{"formula": "CoNiAl intermetallic", "sg": "No. 8", "case": "+2% biaxial strain parallel to (001)", "xc": "DFT (PBE)", "magnetization M [μB per atom]": 0.26}
{"formula": "FeCo₂ intermetallic", "sg": "No. 164", "xc": "PW91", "magnetization M [μB per atom]": 1.85}
{"formula": "magnesium copper zinc oxide (Mg₂CuZnO₄)", "sg": "No. 99", "xc": "AM05", "magnetization M [μB per atom]": 0.00}
{"formula": "MnF₂ (manganese(II) fluoride)", "sg": "No. 136", "case": "lattice parameters set to NiF₂ values", "xc": "DFT (r2SCAN)", "magnetization M [μB per atom]": 0.00}
{"formula": "lead vanadium oxide (PbVO₃)", "sg": "No. 99", "case": "↑↓↑↓ spin stacking of (110) planes", "xc": "DFT-LDA", "magnetization M [μB per atom]": 0.00}
{"formula": "FeF3", "sg": "Pm-3m", "case": "-0.8% biaxial strain in the (001) plane", "xc": "DFT-LDA", "magnetization M [μB per atom]": 1.15}
{"formula": "Cr5MnO12", "sg": "C2", "xc": "DFT (r2SCAN)", "magnetization M [μB per atom]": 0.72}
{"formula": "calcium nickel molybdenum oxide (Ca₄Ni₆MoO₁₆)", "sg": "No. 42", "xc": "DFT (r2SCAN)", "magnetization M [μB per atom]": 0.00}